DFT results

ordered Mg0.5Zn0.5Se [P3m1, no. 156] / GGA-PBEsol / long-wavelength refractive index (mean over directions) 2.445
BLiO4Sn [I-4, no. 82] / GGA-PBEsol / long-wavelength refractive index (mean over directions) 1.855 / birefringence (extraordinary less ordinary index) 0.028